Simulation summary

According to DFT-r2SCAN, the (100) surface of HgSe (Pmn2_1, orthorhombic) (15.8 Å slab) has a γ_surf of -0.06 J m-2.

At the HSE12s level, the (110) surface of MoPd2Ge3 (Pmc2_1, orthorhombic) (10.0 Å slab) (remark: doubtful: it includes the strain energy of another functional's geometry) shows a γ_surf of 1.62 J m-2.